1. wurtzite AlN, Au replacing Al, charge +2, spin 1, about C3v symmetry, nucleus: N with 4 Al at 1.91 to 2.13 Å, 3.03 Å from the atom with the most spin: r2SCAN on HSE06 geometries (remark: in a test radical the isotropic part was over 25% off the all-electron value) a_iso(¹⁴N) 0.60 MHz, nitrogen-14 anisotropic hyperfine parameter (A∥ − a)/2 0.02 MHz